DFT results

When the Mg$_{\mathrm{Si}}$-Ge$_{\mathrm{Si}}$ associate in β-trisilicon tetranitride (charge -1, Cs symmetry, local vibrational mode: the 2nd highest of 2, mostly of atoms other than the defect's Mg) is calculated with DFT (r2SCAN), the ν$_{harm}$ is 1198 cm-1. When Nb on Ge's site in diamond-cubic Ge (Fd-3m) (neutral, 1 unpaired electron, Nb relaxed off the site, like an interstitial beside a vacancy, 1e20 defects/cm³) is calculated with r2SCAN + T-matrix and Boltzmann transport (remark: this method missed its lab check; leaves out scattering by the defect's spin or reorientation; rough, as its electronic state depends on the k-points), the relative reduction in κ$_{ph}$ (300 K) is 55 % and the 1/κ$_{defective}$ − 1/κ$_{pristine}$ at 300 K is 20 m K/kW. We ran hybrid DFT (HSE06) on the arsenic vacancy near the interface between Al$_{2}$O$_{3}$ and In-terminated InAs(001) (5.1 Å into the InAs from interface 1, the upper cation-terminated (001) face of InAs against Al2O3, at a site bonded to 4 In) (remark: one site in one model; the defect moves or rebonds away from this site; this method missed its lab check) and found that its effective electron correlation energy, U_eff, of the defect in charge state -2 is -0.06 eV. When Ga on Si's site next to interstitial Cr in diamond cubic Si (Fd-3m) (charge +1, spin 2, about Cs symmetry, nucleus: Si with 4 Si at 2.33 to 2.42 Å and 1 Cr at 2.52 Å, 2.52 Å from the atom with the most spin, mean of 2 alike) is calculated with PBEsol on HSE06 geometries, the Voronoi spin population of the atom is 0.093 electrons. We ran DFT (PBEsol) on the band of the O-H stretch of OH bonded to Si (one mode per cell) at the reacting site before the step In-O-H* + HfCl4 → In-O-HfCl3* + HCl (earlier: InMe3 binds at O-H and loses Me as CH4, then H2O replaces the grafted group's Me with OH, releasing CH4 (twice)) on alpha-cristobalite SiO$_{2}$ (101) surface carrying 4.9 × 10¹⁴ single silanols/cm² (1.6 nm² cell) (remark: not checked against measurements) and found that its I$_{IR}$ per cell (E ⊥ surface) is 0.6 km/mol. We ran ωB97M-V/SMD//B3LYP-D4 on the first intermediate in the aqueous cleavage of the Si-Si bond of Si(SiH3)F2-SiH3 (a cluster model of silicon) by HF2⁻ (6 further explicit waters, etchant at 1 mol/L, associative path; at this point: adduct) and found that its Wiberg index of the scissile Si–Si bond to the leaving group is 0.92, its IAO partial charge of the central Si is 1.20 e and its partial charge on the leaving silicon from intrinsic atomic orbital analysis is 0.32 e. We ran hybrid DFT (HSE06) on Li on Mg's site next to N on O's site in MgO (Fm-3m) (charge 0, spin 1, about C2v symmetry, nucleus: O with 6 Mg at 2.09 to 2.14 Å, 2.92 Å from the atom with the most spin, mean of 2 alike) and found that its smallest-magnitude principal value of the ¹⁷O hyperfine tensor is 0.29 MHz, its principal component of A(¹⁷O) with the second-largest magnitude is 0.30 MHz, its principal component of A(¹⁷O) with the largest absolute value is -13.2 MHz and its core contribution to the ¹⁷O Fermi contact term is 3.52 MHz. We ran PBEsol on r2SCAN geometries on an added Ir atom in a-La$_{2}$O$_{3}$ (charge +3, Fermi level at mid-gap, mean over cells' lowest sites) (remark: not checked against measurements; a learned potential made the glass; the glass settled further in some cells) and found that its solution energy relative to bulk Ir is 2.35 eV and its E$_{sol}$ (ref. free Ir atom) is -6.03 eV. We ran LAK ΔSCF on r2SCAN geometries on an In atom (with a share of the trapped electrons; neighbours O at 2.07, 2.10 and 2.19 Å; nearest metal In at 2.92 Å; 1.41 Å from the defect) at an O vacancy (charge 0; the missing O was bonded to 4 In; nearest metals In at 1.4 Å, In at 2.0 Å, In at 2.4 Å, In at 2.5 Å and Zn at 3.3 Å) in amorphous In-Zn oxide (In:Zn = 1:1) (remark: not checked against measurements; a learned potential made the glass) and found that its indium 3d core-level binding energy minus its mean value in the film without defects is -0.01 eV. We ran r2SCAN ΔSCF on r2SCAN+rVV10 geometries on a surface Ti atom (bonded to 5 N, and to F of the adsorbate; 0.1 Å below the adsorbate-free surface's top heavy atom; one of 4 alike) beside the adsorbed product of the step WF5* → WF4* + F* (earlier: WF6 dissociates at its bond to F) on bare TiN (100) substrate (coverage 0.86 per nm²) (remark: its lab check passed, but had no case like this; the product may have lower forms) and found that its XPS chemical shift of Ti 2p3/2 from the substrate component is -0.27 eV, its Ti 2p3/2 initial-state shift vs. the substrate line is 0.50 eV and its Ti 2p3/2 final-state shift vs. the substrate line is -0.77 eV. We ran r2SCAN+rVV10 on Mn substituting for Cu at the coincidence interface of Al-terminated θ-CuAl$_{2}$(001) with two sheets of graphene (one solute atom per 1.08 nm², matched at 3:20 surface cells, rotated by 15°, graphene strained by 3.5% and -0.4%) (remark: not checked against measurements; an idealized interface, with no sites tried inside the graphene) and found that its energy change on moving the solute from a substitutional site in bulk CuAl$_{2}$ to the most stable segregation site is 0.25 eV. When an ordered monolayer of the thiol C6H6S (R-SH → RS* + H*, R = phenyl, H* on a surface anion) on bare tetragonal SrTiO3(001), SrO-ended is calculated with BEEF-vdW on rev-vdW-DF2 geometries (remark: not checked against measurements; a small difference, which magnifies errors; at one density or more, protons moved, so the layer isn't quite the equation's product), the incremental reaction energy per added molecule (3.30 → 4.95 nm⁻², negative if exothermic) is -0.4 eV.